Q: What does r²SCAN give for monoclinic AlBPSb [Pm]?
A: The smallest first-neighbour distance of boron is 1.968 Å and the longest B–neighbour distance in the first coordination sphere is 2.302 Å.